First-principles data

When Ga₂Ba₄Te₂S₅ [P4/mbm] (300 K) is calculated with r2SCAN+rVV10, the third-order anharmonic force in classically sampled thermal configurations as a percent of the harmonic force is 19, the Γ_4ph as a percentage of Γ_total for heat-carrying phonons is 5 and the tunnelling contribution as a percentage of thermal conductivity is 7.
We ran r2SCAN+U on CoAl3O6 [R3] (at 600 K) and found that its lattice thermal conductivity κL of an individual 100 nm crystallite along the a axis is 10 W/(m K), its lattice thermal conductivity κL of an individual 100 nm crystallite along the b axis is 10 W/(m K) and its phonon thermal conductivity in the c direction inside one 100 nm grain is 11 W/(m K).
We ran r2SCAN+SOC on electrons as charge carriers in HgNa₂O₂ [I4/mmm] and found that its S (300 K, doping 1e+18 cm⁻³) is -612 μV/K, its S (300 K, doping 1e+19 cm⁻³) is -414 μV/K, its S (300 K, doping 1e+20 cm⁻³) is -217 μV/K and its S (300 K, doping 1e+21 cm⁻³) is -48 μV/K.
When holes in Na2LiAlF6 [P21/c] is calculated with HSE06+SOC (remark: The holes are so heavy that they may hop rather than move in bands, which the calculation assumes), the S (600 K, doping 1e+18 cm⁻³) is 911 μV/K, the S (600 K, doping 1e+19 cm⁻³) is 713 μV/K, the S (600 K, doping 1e+20 cm⁻³) is 515 μV/K and the S (600 K, doping 1e+21 cm⁻³) is 316 μV/K.
When Cr₄MnZnSe₈ [F4̄3m] (600 K) is calculated with DFT (r2SCAN), the median mean free path of heat carriers is 60 nm, the median speed of heat-carrying phonons is 2.4 km s⁻¹ and the median relaxation time of heat-carrying phonons is 18 ps.
When ZrSe₂ [P6₃mc] (600 K) is calculated with r2SCAN+rVV10, the third-order anharmonic force in classically sampled thermal configurations as a percent of the harmonic force is 26, the Γ_4ph as a percentage of Γ_total for heat-carrying phonons is 11 and the tunnelling contribution as a percentage of thermal conductivity is 4.
When the Co 2p core level of Co₂CaTlCl₈ [P1̄] (reference: CoTe2, in space group 164) is calculated with DFT (r2SCAN), the core-level binding energy referenced to the VBM is 778.96 eV, the core-level binding energy shift is 0.90 eV, the initial-state core-level shift is 0.81 eV and the final-state screening contribution to the chemical shift is 0.09 eV.
We ran r2SCAN and r2SCAN+rVV10 on NbOI₃ [C2] (remark: signs depend on the cell's orientation) and found that its electro-optical coefficient r63 is -0.39 pm/V and its electro-optical coefficient r41 is -0.14 pm/V.